Calculated properties

formula  case  theory  shortest Ni-Al bond distance [Å]  Ni-Al bond length (max) [Å]  shortest Ni–Ni bond length [Å]  maximum Ni–Ni bond length [Å]  Ni–O(ads) bond length [Å]
clean (110) surface of NiAl  surface Ni atom (bonded to 6 Al and 3 Ni, and to O of the adsorbate; 0.2 Å below the adsorbate-free surface's top heavy atom) beside intact adsorbed SO2, at a coverage of 1.08/nm²  r²SCAN+rVV10  2.29  2.69  2.67  2.76  2.20